Calculated properties

RPBE run on Al substituting for Ru at the Σ9 (221)[1-10] symmetric tilt grain boundary in CsCl-type RuAl, one antisite atom per 0.80 nm² (remark: not checked against measurements) finished: segregation energy at the most stable site, relative to a substitutional site in bulk RuAl (negative = favorable segregation) = -0.85 eV